compound; space group; system; method; remark; result
Sr2MgB2O6; C2/m, monoclinic; (100) surface, thickness t = 12.0 Å; DFT-PBE; -; "mean NN distance 1.670 angstrom; distance between the top and bottom atomic planes of the slab 11.79 angstrom; shortest interatomic distance 1.352 angstrom"
AuInSn2; P4/mmm; -; DFT-PBE; doubtful; mean magnitude of the group velocity on the Fermi surface 8.715 10⁵ m/s
Ta2NbCo9; P-3m1, trigonal; -; DFT-PBE; -; "a 5.145 angstrom; c-axis lattice parameter 6.303 angstrom; ρ_calc 11.32 g cm⁻³; mean NN distance 2.570 angstrom; shortest interatomic distance 2.570 angstrom"
FeCo3; -; (001) slab, t_film ≈ 8 Å, surface ∥ parent {111}_cubic, outermost Fe → Mn; DFT-PBE; -; magnetic moment per atom 1.89 μB per atom